DFT results

Y4GeN3(10-10) in P63/mmc, Y2GeN2-terminated, with Y4N2 beneath by r2SCAN => change in distance of the outermost Y atoms from the slab midplane on relaxation -0.17 Å, change in distance of the outermost Ge atoms from the slab midplane on relaxation -1.08 Å, change in distance of the outermost N atoms from the slab midplane on relaxation -0.46 Å